compound	system	method	remark	result
bare Cu(111)	reaction SiMe3(NHSiMe3) → C6H18NSi2* + H* (by C-H scission; SiMe3(NHSiMe3) = hexamethyldisilazane), 0.88 nm² cell, gas at 10 Pa	transition-state theory on r2SCAN+rVV10	this method missed its lab check on sticking probabilities; crowded by its periodic images	activation energy for reaction out of the adsorbed state from the Arrhenius equation at 250 °C 1.13 eV; log10 of the frequency factor for reaction of the adsorbed molecule in s⁻¹ at 250 °C 11.5; log10 of the rate constant from the adsorbed state in s⁻¹ at 250 °C 0.6; base-10 logarithm of the reverse rate coefficient in s⁻¹ at 250 °C 4.6; decadic logarithm of the reaction probability per incident molecule at 250 °C -8.3
hydroxylated (-111) surface of monoclinic HfO₂ with 2.3 terminal and 2.3 bridging OH groups per nm²	Si atom (bonded to H and 3 N) of intact adsorbed SiH(NMe2)3, coverage 0.76 per nm²	r2SCAN+rVV10	-	Si–H bond length 1.49 Å; shortest Si-N bond distance 1.71 Å; maximum bond distance r_max(Si–N) 1.82 Å; height z (z = 0 at the top heavy atom of the adsorbate-free surface) 2.1 Å
c-Si	nearest-neighbor Ge_{Si}–V_{Si} pair, charge +1, spin 1/2, about Cs symmetry, nucleus: Si with 3 Si at 2.34 to 2.37 Å, 3.86 Å from the atom with the most spin, mean of 2 alike	PBEsol on HSE06 geometries	sensitive to the k-mesh	N↑ − N↓ in the atom's Voronoi cell 0.018 electrons
low-density amorphous structure of InGaZnO₄ at 5.53 grams per cubic centimetre	O atom (bonded to 1 In, 1 Ga and 1 Zn; 3.24 Å from the defect) at an O vacancy (charge +2; the missing O was bonded to 2 In and 1 Ga; nearest metals In at 2.5 Å, Ga at 3.0 Å, In at 3.0 Å, Zn at 3.1 Å and In at 3.3 Å)	DFT-r2SCAN	not checked against measurements; a learned potential made the glass; without the cell's charged background, about 0.2 eV higher per unit of positive charge; with the core hole its sign may differ	initial-state O 1s core-level binding energy shift relative to the O average in the defect-free film -0.26 eV; ΔE_B(O 1s, initial state) with respect to the same site in the defect-free cell 0.07 eV
polar orthorhombic Hf₀.₅Zr₀.₅O₂ (space group 29) with cation-site Ca at 3.12% and compensating O vacancies on 1.56% of the O sublattice	(111) film at +3% biaxial strain, one quasi-random Zr16Hf15CaO63 cell, uniform polarization reversal with the polar and spacer layers swapping roles	r2SCAN+rVV10	this method missed its lab check; real films switch at far lower fields	homogeneous-switching coercive field from the path's steepest slope, forward 11.6 MV/cm; ideal coercive field from the steepest point of the switching energy profile, backward 10.7 MV/cm
layered hexagonal (held flat) Al0.83Sc0.17N with La on 8.33% of the cation sites	stress-free, one quasi-random Al36Sc8La4N48 cell	DFT-r2SCAN	not checked against measurements	lattice parameter a 3.457 Å; c 4.355 Å
amorphous mixed oxide of indium, gallium and zinc in the atomic proportions 1:1:2	O atom (bonded to 2 In, 1 Ga and 1 Zn; 3.72 Å from the defect) at interstitial H (charge +1; as a hydroxyl; nearest metals Zn at 2.3 Å, In at 2.5 Å, Zn at 2.6 Å, In at 2.7 Å and Zn at 3.2 Å)	HSE06 on r2SCAN geometries	such values missed their lab check; a learned potential made the glass	¹⁷O quadrupolar coupling constant C_Q 2.91 MHz
alpha-Ge	nearest-neighbor Fᵢ–Oᵢ pair, in its lowest form at each charge	DD-r2SCAN	-	transition level ε(+/-) measured from the VBM 0.10 eV; pressure coefficient of the (+1/-1) charge transition level with respect to the valence band edge -28 meV/GPa; pressure derivative of the (+1/-1) level depth below the conduction-band minimum 76 meV/GPa